{"formula": "amorphous multicomponent oxide with In, Ga and Zn cations in a mole ratio of 4:2:3", "case": "O atom (bonded to 1 In and 2 Ga; 3.29 Å from the defect) at an O vacancy holding one H (charge +1; as H on metal; the missing O was bonded to 2 In and 1 Zn; nearest metals In at 2.0 Å, Zn at 2.1 Å, In at 2.1 Å, Ga at 3.5 Å and In at 3.5 Å)", "xc": "LAK on r2SCAN geometries", "remark": "such values missed their lab check; a learned potential made the glass", "quadrupole coupling C_Q of ¹⁷O [MHz]": 3.60}